formula	system	theory	remark	result
interstitial-type H defect near the boundary of non-crystalline Al₂O₃ on non-crystalline InGaZnO₄	amorphous InGaZnO₄ layer, 1.7 Å away from interface 1, bonded to 1 oxygen when the charge is +1, and to 1 gallium and 1 indium when it is -1	HSE	one site in one model; one charge is only metastable; its depth differs with its charge; this method missed its lab check	ε(+1/-1) − E_VBM, a-InGaZnO₄ 3.77 eV; trap depth below the conduction band of amorphous InGaZnO₄, +1/-1 transition -1.15 eV; ε(+1/-1) − E_VBM, a-Al₂O₃ 3.37 eV; trap depth below the conduction band of amorphous Al₂O₃, +1/-1 transition 2.07 eV
oxygen vacancy near the a-SiO₂/a-InGaZnO₄ interface (model 2)	layer: amorphous SiO₂, distance from interface 2: 3.0 Å, bonded atoms: 2 Si	HSE	one site in one model; one charge is only metastable; a nearby site is lower; a lower state of another sort isn't counted; this method missed its lab check	ε(+2/0) − E_VBM, a-InGaZnO₄ 2.78 eV; trap depth below the conduction band of amorphous InGaZnO₄, +2/0 transition -0.16 eV; ε(+2/0) − E_VBM, a-SiO₂ 3.67 eV; trap depth below the conduction band of amorphous SiO₂, +2/0 transition 3.80 eV
interstitial-type O defect near the boundary of non-crystalline HfO₂ on non-crystalline InGaZnO₄	0.5 Å into the amorphous HfO2 from interface 1, bonded to 1 O + 1 Zn at charge +2, bonded to 1 Hf + 1 In + 1 Zn at charge -2	HISS	one site in one model; its depth differs with its charge; the same calculation in HSE06 missed its lab check	ε(+1/0) − E_VBM, a-InGaZnO₄ 1.65 eV